First-principles data

## α-cristobalite SiO2(101) with an F coverage of 4.9 nm⁻², ligand transfer F* + Si(CH3)3(OCH3) → OCH3* + SiF(CH3)3, which hands OCH3 to a top Si atom (originally bonded to 3 O and 1 F), simulation cell with a 1.63 nm² cross-section parallel to the surface
r2SCAN+rVV10 results
zero-point correction to the activation barrier (from the adsorbed state): -0.02 eV
zero-point correction to the transition-state energy (relative to the separated reactants): -0.02 eV
zero-point correction to the adsorption energy before reaction: 0 eV
zero-point correction to the reaction energy (from the separated reactants to the separated products): 0.00 eV

## short-circuited Hf(0001)/wurtzite Ga0.67Sc0.33N(0001)/Hf(0001) capacitor, 8 cation planes thick, ordered alloy, zigzag chains of the rarer cation, strained hcp Hf (film lattice), single domain, planes indexed from the interface at the tail of the polarization arrow
r2SCAN+rVV10 results
remark: not checked against measurements; an interface reacted
out-of-plane polar cation-anion offset in cation plane 7: 0.67 Å
out-of-plane polar cation-anion offset in cation plane 8: -3.13 Å